Task: estimate the DFT-r2SCAN result for pyrochlore Y₂Mn₂O₇.
Answer: ΔE_f -2.96 eV atom⁻¹

Q: What does an optimally tuned hybrid (PBE-based, with a spin-orbit correction) give for KAsO₃ [P1̄]?
A: The computed lowest direct band gap minus fundamental band gap from the optimally tuned hybrid is 0.00 eV.

Task: estimate the r2SCAN+U result for PbVO3 [P4mm].
Answer: mean free path at which the normalized cumulative κ_ph reaches 0.5 at 300 K in r²SCAN+U BTE calculations 83.8 nm and r2SCAN+U BTE 4ph share of heat-carrying phonon scattering at T = 300 K 9.0 %

Task: estimate the HSE06, on the structure from r2SCAN+U, of the electrons alone, at long wavelengths result for V₂Si₂O₇ [P1̄].
Answer: birefringence Δn 0.126 and index of refraction (n) 1.882

Task: estimate the DFT-r2SCAN result for MgPt₈ [I4/mmm].
Answer: ΔE_f -0.29 eV atom⁻¹

Task: estimate the r2SCAN0 result for La2SiO5 [P21/c].
Answer: cell volume per atom 14.5 Å³/atom

Task: estimate the DFT-HSE06 result for SbSe2 [C2/m].
Answer: computed band-gap energy 1.19 eV

Q: What does DFT-r2SCAN give for a Sc₄GeSe₂(011) slab [Cmcm]?
A: The surface energy σ is 0.81 J/m^2.